Q: What does r2SCAN give for manganese diffusion via vacancies in vanadium aluminum carbide (P63/mmc, hexagonal) (substituting for Al, as a complex with a vacant Al site)?
A: The magnetic moment of the manganese atom in the minimum-energy configuration is 3.59 μB, the defect-induced volume change upon relaxation, lowest-energy state is 0.1 Å3, the minimum Mn-V distance in the ground state is 2.73 Å and the minimum Mn-Al distance in the ground state is 2.83 Å.